## In₄Rb₂IClBr₄ [Cmmm, no. 65]
r2SCAN+SOC results
remark: doubtful: the cell and its end members may not have kept one structure
energy of mixing from RbIn2ClBr2 and RbIn2IBr2 in the I4/mmm structure: 7.824 meV/atom